DFT results

surface reaction SiCH3* + H* → CH4* + Si* on the Si-terminated CoSi2(111) surface | r2SCAN+rVV10//rev-vdW-DF2 (remark: not checked against measurements) | reaction energy at infinite separation of the adsorbed species: 0.90 eV
Nb2CS MAX phase in P63/mmc, r2SCAN structure | r2SCAN + SOC + Boltzmann transport with a constant relaxation time (remark: the same calculation in r2SCAN missed its lab check on Hall coefficients for a constant mean free path; a component's sign depends on the scattering that is assumed; so anisotropic that a polycrystal's value can lie far from the mean) | ordinary low-field Hall coefficient RH for B ∥ a at 295 K (negative for electrons): 0.441 ×10⁻¹⁰ m³/C | low-field ordinary RH (295 K, H ∥ c): 1.45 ×10⁻¹⁰ m³/C | directional mean of the ordinary Hall coefficient for ωcτ ≪ 1 at 295 K (RH < 0 for electrons): 0.778 ×10⁻¹⁰ m³/C
regular Si atom (as a self-trapping site) near the interface of monoclinic HfO2(001) on amorphous SiO2, 0.6 Å from interface 1 in a-SiO2, coordinated by 4 O | DFT (r2SCAN) (remark: one site in one model; a metastable level in HSE06; the carrier is trapped on other atoms nearby; the same calculation in HSE06 missed its lab check) | trap energy above the monoclinic HfO2 valence band, +2/+1 transition: 0.33 eV | trap energy above the monoclinic HfO2 valence band, +1/0 transition: 0.37 eV
fluorinated β-Ga2O3(010), with 2.9 terminal F and 8.7 bridging F per nm², etch step *GaF3 + HCl(g) → *GaF3-Cl + H (on 1 O) (HCl splitting its H-Cl bond), periodic slab with a lateral area of 1.37 nm² | r2SCAN+rVV10 (remark: the surface is metastable, as it has a lower form) | Ga-Cl distance at the transition state (a bond that the reaction forms): 2.85 Å | scissile Cl–H bond length in the transition structure: 1.54 Å | lower bound for the imaginary wavenumber at the transition state: 291 cm⁻¹
gaseous Co(MeCp)⁺, quartet, cation of: (methylcyclopentadienyl)cobalt | ωB97M-V//ωB97X-D3(BJ) (remark: the doublet is spin-contaminated, so the true gap may differ much) | ΔE_elec (doublet − quartet): 0.41 eV
amorphous Al2O3 with 7.2 OH per nm², reaction O-[C3H9Si]* + MoF6 → O-MoF5* + [C3H9Si]F at a full inhibitor layer of (dimethylamino)trimethylsilane (bound by SiMe3(NMe2) + H* → SiC3H9* + C2H7N; 2.7 per nm²), less one molecule per cell,, 1.11 nm² cell | optB88-vdW//r2SCAN+rVV10 (remark: not checked against measurements; one patch of a glass that a learned potential made; the slab has a lower form) | ΔE_rxn (separated reactants → adsorbed products): -1.60 eV | energy of the separated products relative to the separated reactants: -1.05 eV
substitutional Al on the Ta site in amorphous Ta39Al14N47, unweighted average over sites | DFT (r2SCAN) (remark: not checked against measurements; a learned potential made the glass) | ΔE_sub, reference: bulk Al, bulk Ta: 0.78 eV
monoclinic (P21/c) ZrO2, clamped to the polar phase's (011) plane at -1% biaxial strain, in its own lowest orientation | DFT (LDA) (remark: not checked against measurements) | εr^S (static, mean): 22.2 | static permittivity normal to the film (at fixed strain, with its long axis at about 45° to the film's normal, its twofold axis in the film's plane and the normal within its acute angle): 20.0 | average high-frequency dielectric constant ε∞: 5.29 | lowest principal static dielectric constant at constant strain: 17.0 | intermediate principal low-frequency dielectric constant at constant strain, ionic plus electronic: 23.0 | largest principal static dielectric constant at fixed strain: 26.4
hydroxylated m-HfO2(001) (7.6 μ-OH per nm²), band of the antisymmetric Hf-O stretch of O bonded to three Hf (mixed with the skeletal bend at Hf bonded to seven O; the 3rd highest in wavenumber of 3 such; one mode per cell) at the reacting site after the step O-H* + HfCl4 → O-HfCl3* + HCl, lateral cell size 1.1 nm² | DFT-PBEsol (remark: the product may have lower forms) | average interatomic distance in the bonds that stretch: 2.090 Å
a-InGaZnO (In:Ga:Zn = 1:1:2), In atom (bonded to 5 O; 2.55 Å from the defect) at an O vacancy (charge +2; the missing O was bonded to 2 In and 2 Zn; nearest metals Zn at 1.7 Å, In at 2.6 Å, Ga at 3.0 Å, Zn at 3.1 Å and Zn at 3.2 Å) | DFT (r2SCAN) (remark: such values missed their lab check, which had only other elements; a learned potential made the glass; includes a lasting rearrangement of the glass) | ¹¹⁵In nuclear quadrupole coupling constant (C_Q): 120 MHz | ηQ: 0.82
adsorbate-free Cu(111), Cl atom (bonded to 3 Cu of the surface) of reacted Si2Cl6 (split into Cl5Si2 (on Cu) and Cl (on Cu)), coverage 1.14 × 10¹⁴ cm⁻² | PBEsol ΔSCF on r2SCAN+rVV10 geometries (remark: not checked against measurements; other products may be lower) | Cl 2p3/2 XPS chemical shift referenced to Cl bonded to Si in the free Si2Cl6 molecule after addition of the adsorbate-free surface's work function: -3.14 eV
isolated neutral Al–Y atom pair, lowest-energy state found, classical scattering from the repulsive branch, Y incident on Al at rest, as a function of laboratory energy | scalar-relativistic r2SCAN (remark: not checked against measurements) | stopping cross section due to elastic nuclear collisions at 430 eV: 597 eV Å² | stopping cross section due to elastic nuclear collisions at 1289 eV: 996 eV Å² | stopping cross section due to elastic nuclear collisions at 4295 eV: 1580 eV Å² | stopping cross section due to elastic nuclear collisions at 12885 eV: 2210 eV Å²